DFT results

Ba3Ti2SnO9 (Cmmm), at 2.5 GPa; r²SCAN; mean electron effective mass: 2.11 electron masses
SrPbZr2O6 (Pmm2), at 7.5 GPa; HSE06@PBE; calculated band gap: 4.8 eV
Ba3HfSn2O9 (P4/mmm, tetragonal), +0.5% uniaxial strain along [110]; PBEsol; mean electron effective mass: 0.25 electron masses
YScAlN3 (P3m1); SevenNet-l3i5 (machine-learned potential); lowest optical phonon at the zone centre (negative if imaginary): 139.6 cm⁻¹